First-principles data

MACE-MPA-0 (machine-learned potential) gives C2PbTi4Zn (P-6m2, #187) a formation energy of -0.59 eV atom⁻¹.
DFT (r2SCAN) predicts that alpha-sodium iridate has a formation energy of -1.40 eV atom⁻¹.
MACE-MPA-0 (machine-learned potential) gives P2Te3Y4 (P-6m2, #187) a formation energy of -0.87 eV atom⁻¹.
MS2 predicts that yttrium niobate (YNbO4) (P-4m2, #115) (remark: doubtful: it includes the strain energy of another functional's geometry) has a formation energy of -3.05 eV atom⁻¹.
DFT (LDA) gives yttrium scandate (YScO3) (P63/mmc, #194) a formation energy of -3.92 eV atom⁻¹.
DFT (r2SCAN) predicts that InP2Ti (P4/mmm, #123) has a formation energy of -0.46 eV atom⁻¹.
DFT-PBEsol gives BaCa2Sb2 (P-3m1) a formation energy of -1.05 eV atom⁻¹.
MACE-MPA-0 (machine-learned potential) predicts that CdMnTe2 (P4/mmm, #123) (remark: not the ground state) has a formation energy of -0.18 eV atom⁻¹.